An Al atom (bonded to 3 Cl, and to O of the surface) of intact adsorbed AlCl3 on hydroxylated α-Al2O3(0001) termination with 15.3 μ-OH/nm² (at a coverage of 0.73/nm²) was studied in PBEsol ΔSCF on r2SCAN+rVV10 geometries (remark: its lab check passed, but had no case like this; its calibration, in a metal, may not carry over), where its core-level Al 2p3/2 binding energy (from the vacuum level of the adsorbate-free surface, calibrated to one measured line) equals 79.39 eV.

Within PBEsol ΔSCF on r2SCAN+rVV10 geometries, a surface Al atom (bonded to 6 Ru and 2 Al, and to N and Ta of the adsorbate; 0.2 Å above the adsorbate-free surface's top heavy atom) beside reacted Ta(NMe2)5 (split into C8H24N4Ta (on Al and Ru), C2H5N (on Al and Ru) and H (on Ru)) on clean (110) surface of RuAl (at a coverage of 1.00/nm²) (remark: its lab check passed, but had no case like this; its calibration, in a metal, may not carry over; other products may be lower) is found to have a core-level Al 2p3/2 binding energy (from the Fermi level, calibrated to one measured line) of 72.57 eV.

A surface Al atom (bonded to 3 N, and to O of the adsorbate; 0.1 Å above the adsorbate-free surface's top heavy atom) beside the adsorbed product of the step MoO2Cl2 → MoO2Cl* + Cl* on bare AlN(10-10) (coverage 1.08 per nm²) was studied in PBEsol ΔSCF on r2SCAN+rVV10 geometries (remark: its lab check passed, but had no case like this; its calibration, in a metal, may not carry over; the product may have lower forms), where its core-level Al 2p3/2 binding energy (from the vacuum level of the adsorbate-free surface, calibrated to one measured line) equals 78.25 eV.

Within PBEsol ΔSCF on r2SCAN+rVV10 geometries, a surface Al atom (bonded to 6 Ni and 3 Al, and to 2 O of the adsorbate; 0.1 Å above the adsorbate-free surface's top heavy atom) beside reacted H2O2 (split into 2 × OH (on Al and Ni)) on clean (110) surface of NiAl (at a coverage of 1.08/nm²) (remark: its lab check passed, but had no case like this; its calibration, in a metal, may not carry over; other products may be lower) is found to have a core-level Al 2p3/2 binding energy (from the Fermi level, calibrated to one measured line) of 73.56 eV.